Simulation summary

Formula & Space group & Case & Functional & Result \\
\hline
Ni$_5$AuAgIn$_5$ & Cm & - & GGA-PBEsol & density of states within about 0.4 eV of the Fermi level 0.492 states/eV per atom \\
Ta$_5$Nb$_2$ & I4/mmm & -1.5% biaxial strain in the (001) plane & GGA-PBEsol & volume 17 Å³ per atom \\